Within HSE06-D3(BJ)//r²SCAN+rVV10 with a ωB97M-V cluster correction, the etch step (*O)SiF3 + CH3F(g) → *OCH3 + SiF4(g) (CH3F breaking the last Si-O back bond; once the site has reacted with 1 HF) on SiO2(0001) (α-quartz, 9.7 geminal SiOH/nm²) (cell area 1.44 nm²) (remark: not checked against measurements) is found to have an E_ads = E(surface + reactant) − E(surface) − E(reactant) of -0.36 eV.
Mg on Hf's site next to N on O's site in monoclinic HfO2 (space group P21/c) (charge 0, spin 1/2, on the O site with 3 Hf at a mean 2.08 Å, about C1 symmetry, nucleus: O with 3 Hf at 2.03 to 2.12 Å, 2.63 Å from the atom with the most spin) was studied in r²SCAN on HSE06 geometries, where its C_Q(¹⁷O) equals -0.56 MHz and its spin density integrated over the atom's Voronoi cell equals 0.042 electrons.